{"compound": "Mo self-diffusion along the Σ3 (110) twist grain boundary in bcc Mo", "method": "RPBE", "remark": "the same calculation in r2SCAN missed its lab check", "Mo vacancy formation energy [eV]": 2.46, "self-interstitial formation energy E_f^SIA of Mo [eV]": 6.23}